| compound | system | functional | mean bond length of Be [Å] |
|---|---|---|---|
| t-ZrO2:Be (P42/nmc) with 3.12% Be on the cation sublattice and 1.56% charge-compensating V_O on the O sublattice | clamped to the polar phase's (001) plane at -2% biaxial strain, in its own lowest orientation, one quasi-random Zr31BeO63 cell | r2SCAN+rVV10 | 1.675 |